Compound & Functional & Remark & Ea from the adsorbed reactant [eV] & Transition-state energy relative to the gas-phase reactant [eV] \\
\hline
SiF3I* ⟶ SiF2I* + F* at the Si-terminated (011) facet of PtSi (lattice constants b < a < c) & r²SCAN+rVV10//rev-vdW-DF2 & the same calculation in rev-vdW-DF2 missed its lab check; further bonds break past the saddle & 0.91 & 0.51 \\